Co-Ni-Cu compound Co4NiCu in P-6, Pd-on-Cu substitution (Pd(Cu)), sublattice concentration 1/6
functional: vdW-DF2
remark: doubtful: it includes the strain energy of another functional's geometry
substitution energy: 0.04 eV

barium iridium oxide (Ba2IrO4) in I4/mmm, Te-on-Ir substitution (Te(Ir)), sublattice concentration 1/5
functional: r2SCAN+SOC
substitution energy: -0.16 eV

yttrium ruthenium zinc carbide (YRu2Zn2C) in P4/mmm, P-on-C substitution (P(C)), sublattice concentration 1/4
functional: AM05
remark: doubtful: it includes the strain energy of another functional's geometry
substitution energy: -0.75 eV

hafnium germanide (Hf3Ge) in P1, Ga-on-Ge substitution (Ga(Ge)), sublattice concentration 1/8
functional: HSE
remark: doubtful: it includes the strain energy of another functional's geometry
substitution energy: 0.94 eV

Cu-Bi compound CuBi, Ge-on-Bi substitution (Ge(Bi)) (11-fold site) in a sheet, sublattice concentration 1/16
functional: vdW-DF3-opt1
remark: doubtful: it includes the strain energy of another functional's geometry
substitution energy: 0.32 eV

Nb-Pd-Ag compound NbPd5Ag2 in I4/mmm, Au-on-Pd substitution (Au(Pd)) (next to 4 Ag, 2 Nb and 6 Pd), sublattice concentration 1/20
functional: GGA-PBEsol
remark: doubtful: it relaxed to a cell whose proportions differ from the given one's by over 8%
substitution energy: 0.21 eV

cesium lithium hafnium selenide (Cs2Li2HfSe4) in C222, Rb-on-Cs substitution (Rb(Cs)), sublattice concentration 1/8
functional: MACE-MPA-0 (machine-learned potential)
substitution energy: 0.18 eV

cubic Y2O3 in Ia-3, Ta substituting for Y (site 1 of 2), 1 in 16
functional: LDA
remark: doubtful: it includes the strain energy of another functional's geometry
substitution energy: 5.01 eV